Ti4TaRu3Cu2 in R3m
functional: r2SCAN+rVV10
density of states within about 0.2 eV of the Fermi energy: 0.590 states/eV per atom

Cu5Ge(100) surface in C2/m, 15.3 Å film
functional: HSE12s
density of states within about 0.2 eV of the Fermi energy: 0.189 states/eV per atom

YGeBi in Cmcm, (001) surface, 6.2 Å film
functional: r2SCAN+rVV10+SOC
remark: doubtful
density of states within about 0.2 eV of the Fermi energy: 0.618 states/eV per atom

Ta5Pt in Cmmm
functional: r2SCAN meta-GGA
density of states within about 0.2 eV of the Fermi energy: 0.730 states/eV per atom